Calculated properties

[PBEsol] MgCdZn3S5 in R3m, (0001) plane strained biaxially by +1%: strain energy E_s = 1.617 meV atom⁻¹, average in-plane normal stress (+ tensile, − compressive) = 1.228 GPa